DFT results

Crystal  Space group  Case  Theory  Magnetic moment per atom [μB per atom]
TiNbO4  #166  -  PBEsol  0.2
Cu2CoSnS4  Fmm2  +3% uniaxial strain along [010]  PBEsol  0.0
Li8VO6  #148  +1.5% biaxial strain in the (0001) plane  PW91  0.1
PdNiAg2  #47  -  PBEsol  0.1